DFT results

## MgBe3O4 [Cm], (010) surface, 5.7 Å film
PW91 results
electron affinity: 2.04 eV

## rhombohedral BiAlO3 [R3c], (11-20) surface, 5.4 Å film
DFT (r2SCAN) results
electron affinity: 1.87 eV

## ordered Mg0.5Zn0.5Se [P3m1], (11-20) surface, 8.2-Å-thick slab
hybrid DFT (HSE06) results
electron affinity: 3.22 eV

## SrPbF4 [R-3m], (11-20) surface, 4.1-Å-thick slab
DFT (PBE) results
electron affinity: 1.28 eV